Calculated properties

[r²SCAN+rVV10] Rb3La3PuSe8 [R-3m]: electrons per atom (filled shells, Rb 4p) = 6.0, band centre from the valence band top (filled shells, Rb 4p) = -10.23 eV, electrons per atom (filled shells, La 5d) = 1.7, electrons per atom (filled shells, La 4f) = 0.2, band centre from the valence band top (filled shells, La 4f) = -0.80 eV, electrons per atom (filled shells, Pu 6d) = 2.4
[r²SCAN] WMo3 [P4/mmm]: calculated band gap = 0.0 eV
[r²SCAN] SrIn3Ga2 [Immm]: nearest neighbours (Ga–Ga) = 2.58 Å, nearest neighbours (In–Ga) = 2.79 Å, nearest neighbours (Sr–Ga) = 3.39 Å
[r²SCAN+U shifted to the HSE06 gap] RaCoO2Cl [Cmcm]: onset of direct absorption at 1 per μm = 3.71 eV, calculated onset above band gap = 0.00 eV, onset of direct absorption at 10 per μm = 4.91 eV, direct absorption at 589 nm = 0.00 per μm, efficiency of an ideal solar cell 0.5 μm thick by direct absorption = 0.5 %